First-principles data

Crystal; Case; Method; Remark; non-dissociative adsorption energy (negative if bound) [eV]
amorphous SiO₂ surface bearing 4.1 OH groups per nm²; "MoF6 adsorbed on a full inhibitor layer of bis(dimethylamino)dimethylsilane (bound by SiMe2(NMe2)2 + H* → SiC4H12N* + C2H7N; 2.1 per nm²), 1.45 nm² cell"; r²SCAN+rVV10; "not checked against measurements; one patch of a glass that a learned potential made; the slab has a lower form"; -0.64